Computed values

Calculations on AlB$_{4}$N$_{5}$ (I$\bar{4}$, tetragonal) (+1.5% uniaxial strain along [001]) with TPSS yield an average electron effective mass of 0.40 m₀.